Simulation summary

| Compound | Space group | Theory | Density [g/cm³] | Mean distance to the nearest neighbour [Å] | Lattice constant a [Å] | Mean distance from the Nb site to its 6 nearest neighbours [Å] | measured |
|---|---|---|---|---|---|---|---|
| rock-salt NbC | Fm-3m | DFT (r2SCAN) | 7.745 | 2.241 | 4.481 | 2.241 | density 7.8 g/cm³ (fcc, pyrolytic deposit), a = 4.47 Å (face centered cubic) |